crystal	system	method	remark	formation energy with Fermi level at valence band top (charge +1) [eV]	formation energy with Fermi level at valence band top (charge 0) [eV]
cubic In2Ge2O7	Sb incorporated on the Ge sublattice, in the growth that favours it most	r2SCAN with HSE06 band edges	further charges may be stable	-2.60	0.48